monoclinic GdCs5O4 (P2_1) / r²SCAN / ρ_calc 5.13 g/cm^3 / energy relative to competing phases 6 meV atom⁻¹ / E_coh per atom 3.67 eV atom⁻¹
MgPt2Au (P4/nmm), (001) surface / r²SCAN / specific surface energy 1.1 J m⁻²
orthorhombic PtRb2As2 (Cmcm) / HSE06 / calculated Eg^dir 1.21 eV
Y2O2Se (P-3m1) / derived from a search for surface states (r2SCAN) / fraction of the bulk semilocal band gap retained at the surface 93 %
cubic Mo7WNa16O32 (P-43m) / r²SCAN / cell volume per atom 13 Å³/atom
IrSi2 on Si, type A, 1/3 P in plane 0, doped to 3 × 10²⁰ cm⁻³ / PBE / electron barrier height 0.496 eV / work of separation 2.33 J m⁻² / EF depth into the slab bands 0.00 eV / log₁₀ of the contact resistivity for p-type doping -9.09 Ω cm²
orthorhombic WO2F2 (Fmm2) / HSE06+D3 / cell volume per atom 13 Å³/atom
ZnTe with P impurities at 10^17 cm⁻³, grown at 700 °C under conditions corresponding to 0.4 on a scale from anion-poor (0) to anion-rich (1) / r2SCAN / decimal logarithm of the hole number density per cubic centimetre 17.50 / acceptor energy level 0.0447 eV / chemical-potential supersaturation -0.984 eV
rhombohedral Zn25CdOS25 (R3) / r²SCAN / cell volume per atom 19 Å³/atom
ScInSeBr2 (Pnma) / r2SCAN+rVV10 / net magnetization 0.0 μ_B/atom
triclinic Mo3MgS4 (P-1) / HSE06 / calculated bandgap 1.9 eV
CuPtSbS2 (Cmc21), (130) surface / r²SCAN / specific surface energy 0.6 J m⁻²
trigonal Nb4Li3RbO8 (P-3m1) / r²SCAN / net magnetization 0.0 μ_B/atom
monoclinic AlInMgO4 (C2/m) / r2SCAN+rVV10, with faces that a learned potential relaxed and DFT didn't / energy of formation of a 5 nm nanocrystal based on surface slabs optimised with an ML potential instead of DFT -2.633 eV atom⁻¹
trigonal CuNa3F4 (P-3m1) / r²SCAN / formation energy from the elements -2.5 eV atom⁻¹
Be in AlN / HSE06 multiphonon capture (equal parabolas, linear coupling) plus radiative capture / base-10 logarithm of the hole capture coefficient -4.55 cm³/s